crystal, space group, functional, surface energy [J/m2]
(0001)-oriented Sb7Te13 surface, "P-3m1, No. 164", r²SCAN+rVV10, 0.18
(1 0 -1)-oriented FeCoSi2 surface, "P21/m, No. 11", DFT (r2SCAN), 2.16